Computed values

Task: estimate the HSEsol result for tetragonal potassium periodate (KIO<sub>4</sub>) (I4<sub>1</sub>/a, No. 88) (remark: of the electrons alone, at long wavelengths).
Answer: refractive index 1.60 and birefringence 0.0264
In the lab, KIO4 (I41/a) shows a refractive index of 1.6205 (tetragonal, at 589 nm).

Task: estimate the PBEsol+U result for double perovskite WCoBa<sub>2</sub>O<sub>6</sub> (remark: of the electrons alone, at long wavelengths, on the crystal relaxed again in that, with a U of 3.32 eV on Co and 6.2 eV on W).
Answer: refractive index 2.30 and birefringence 0.000

Q: What does DFT-LDA give for potassium chloride (KCl) (remark: of the electrons alone, at long wavelengths)?
A: The refractive index is 1.58 and the birefringence is 0.000.
Experiment gives it a refractive index of 1.49 (at 1064 nm).

Task: estimate the PBE+U result for β-Mo<sub>2</sub>Bi<sub>2</sub>O<sub>9</sub> (remark: of the electrons alone, at long wavelengths).
Answer: refractive index 2.27 and birefringence 0.0403